DFT results

We ran RPBE on titanium replacing silicon (Ti_Si) in hexagonal TaSi2 (P6222) (remark: not checked against measurements) and found that its formation energy relative to that of Ti's most stable site (extreme Ta-rich limit, where a native defect costs no energy) is 0.00 eV, its formation energy relative to that of Ti's most stable site (extreme Si-rich limit, where a native defect costs no energy) is 4.98 eV and its formation energy relative to that of Ti's most stable site (chemical potentials midway between their two extremes) is 2.16 eV. We ran PBEsol on titanium replacing platinum (Ti_Pt) in orthorhombic PtSi (Pnma) (remark: not checked against measurements; the crystal distorts easily, so it may depend on the cell) and found that its formation energy relative to that of Ti's most stable site (extreme Pt-rich limit, where a native defect costs no energy) is 0.00 eV, its formation energy relative to that of Ti's most stable site (extreme Si-rich limit, where a native defect costs no energy) is 0.00 eV and its formation energy relative to that of Ti's most stable site (chemical potentials midway between their two extremes) is 0.00 eV. We ran PBEsol on titanium replacing aluminum (Ti_Al) in tetragonal Al3Zr (I4/mmm) (Al(4d) site in the D0_23 phase) (remark: not checked against measurements) and found that its formation energy relative to that of Ti's most stable site (extreme Al-rich limit, where a native defect costs no energy) is 3.04 eV, its formation energy relative to that of Ti's most stable site (extreme Zr-rich limit, where a native defect costs no energy) is 0.26 eV and its formation energy relative to that of Ti's most stable site (chemical potentials midway between their two extremes) is 1.31 eV. When titanium replacing silicon (Ti_Si) in cubic Mo3Si (Pm-3n) is calculated with RPBE (remark: not checked against measurements), the formation energy relative to that of Ti's most stable site (extreme Mo-rich limit, where a native defect costs no energy) is 0.00 eV, the formation energy relative to that of Ti's most stable site (extreme Si-rich limit, where a native defect costs no energy) is 3.26 eV and the formation energy relative to that of Ti's most stable site (chemical potentials midway between their two extremes) is 1.52 eV.